Calculated properties

- MgCdCr4Se8 (F-43m): r²SCAN0 (remark: doubtful: it includes the strain energy of another functional's geometry) enthalpy of mixing ΔH_mix from the Fd-3m end members CdCr2Se4 and MgCr2Se4 0.347 meV atom⁻¹